Calculated properties

| Formula | Symmetry | Method | Result |
|---|---|---|---|
| silver orthovanadate | #121 | HSE | theoretical min. direct gap 2.36 eV |
| perovskite zinc metagermanate | #62 | HSE | theoretical min. direct gap 4.01 eV; theoretical band gap with SOC 4.01 eV; ρ 6.68 g cm⁻³; energy relative to competing phases 131 meV per atom |